First-principles data

[PBE+D3(BJ)] 2H-SnS₂, +2% uniaxial strain along [1-100]: cell parameter a = 3.719 Å, lattice parameter c = 5.756 Å, crystal density = 4.457 g cm⁻³, average nearest-neighbor distance = 2.581 Å, shortest S–X distance (X in the first shell) = 2.581 Å, first-shell S bond distance (max.) = 2.610 Å [observed: unstrained SnS2 (CdI2 type, P-3m1): a = 3.646, c = 5.88 Å; unstrained SnS2 (P-3m1): density 4.5 g/cm³ (288 to 298 K)]
[PBEsol] Zn₂GeHfO₆ (#146): cell parameter a = 5.174 Å, lattice parameter c = 13.78 Å, crystal density = 7.452 g cm⁻³, average nearest-neighbor distance = 1.951 Å, shortest Zn–X distance (X in the first shell) = 1.999 Å, first-shell Zn bond distance (max.) = 2.242 Å
[LDA] ZrTiO₄ (#65), -1.5% uniaxial strain along [001]: cell parameter a = 6.631 Å, b-axis lattice constant = 6.675 Å, lattice parameter c = 3.039 Å, crystal density = 5.014 g cm⁻³, average nearest-neighbor distance = 1.967 Å, shortest Zr–X distance (X in the first shell) = 2.048 Å [observed: unstrained ZrTiO4 (orthorhombic, Pbcn): density 5.15 g/cm³ (theoretical density from unit cell)]
[PBEsol] ZrTiGe2 (P2/m): cell parameter a = 3.044 Å, b-axis lattice constant = 3.759 Å, lattice parameter c = 6.116 Å, crystal density = 6.910 g cm⁻³, average nearest-neighbor distance = 2.652 Å, angle β between the conventional lattice vectors a and c = 102.4 °